First-principles data

Calculations on a neutral In vacancy (site 2 of 2) in trigonal In$_2$GaP$_3$ (indium gallium phosphide) (P3m1, No. 156) (relative to the pure elements, supercell of 24 atoms) with PBE (remark: doubtful: it includes the strain energy of another functional's geometry) yield a defect formation energy of 3.44 eV.
Calculations on a (100) slab of monoclinic Mg$_2$Ge$_3$O$_8$ (C2/m, No. 12) (thickness t = 4.9 Å) with PBEsol yield an ionization energy of 5.23 eV.
With PET-OMAD-S (machine-learned potential), we obtain for a (100) slab of orthorhombic Ga$_2$InPAs$_2$ (Imm2, No. 44) (thickness t = 8.1 Å) a surface energy of 0.65 J/m2.
With HSE03, we obtain for monoclinic YSc$_2$AlN$_4$ (yttrium scandium aluminum nitride) (P2/m, No. 10) a calculated band gap of 1.09 eV.
Calculations on Pb substituting for As (site 1 of 2) in Cu6As2P3Br3 (R3) (1 in 4) with PBE (remark: doubtful) yield a net spin moment of the cell of 0.366 μB and a largest spin moment on one atom of 0.023 μB.
Calculations on the (11-20) surface of PbSnSTe (R3m) (8.6 Å film) with HSE06 yield an ionization energy of 4.74 eV.
With PBE, we obtain for a two-dimensional crystal of CdI2-type PtSe$_2$ (number of layers: 3) (remark: doubtful) a density of states within about 0.2 eV of the Fermi level of 0.178 states/eV per atom.
Calculations on Bi3SbTe6 (Pm) with PET-OMat-S+D3(BJ) (machine-learned potential) yield a volume of 33.4 Å³/atom.